Calculated properties

- B6CrLi2MgP12Re2 [Cmc2_1, no. 36]: DFT-r2SCAN κL along the highest-κ direction at 300 K (r2SCAN, BTE) 10.39 W/(m K)
- KN12Si6TaW2 [P-62m, no. 189], temperature: 300: DFT-r2SCAN κL along the highest-κ direction at 300 K (r2SCAN, BTE) 113.10 W/(m K), isotopically pure average lattice thermal conductivity at 300 K (r2SCAN, BTE) 81.40 W/(m K), Γ_4ph/Γ_total of heat-carrying phonons at 300 K (r2SCAN, BTE) 3.8 %, Λ at κ_cum/κL = 0.5 (r2SCAN phonon BTE, 300 K) 103.9 nm, BTE-calculated LTC along the a axis at 300 K using r2SCAN 113.10 W/(m K), lattice thermal conductivity along the b axis at 300 K (BTE, r2SCAN) 113.10 W/(m K)